DFT results

compound	space group	functional	theoretical least direct gap [eV]	density [g/cm³]	energy above competing phases [meV/atom]	experiment
TlY2Cl7	Cmmm, #65	DFT-HSE06	5.14	3.45	17	TlY2Cl7 (phase not stated): density 3.77 g/cm³ (single crystal, 5% Ce-doped)